Computed values

According to r²SCAN+rVV10, AP-AlS/HfS$_{2}$ with GaSe-type AlS above HfS$_{2}$, AbC BaaB stacking (stacking written from the bottom layer up, anion sites capitalized, lattice mismatch fully accommodated by strain) (remark: not checked against measurements) has a valence band edge vs. the vacuum level above the top surface (at 0.30 of the way along Γ→K) of -6.302 eV, a wavefunction weight on layer 1 from the bottom at the valence band edge E$_{v}$ of 9 %, a wavefunction weight on layer 2 from the bottom at the valence band edge E$_{v}$ of 91 %, a conduction band edge at M with respect to the vacuum level above the slab of -5.154 eV, a proportion of the conduction-band-edge state localised in layer 1 from the bottom of 100 % and a proportion of the conduction-band-edge state localised in layer 2 from the bottom of 0.00 %.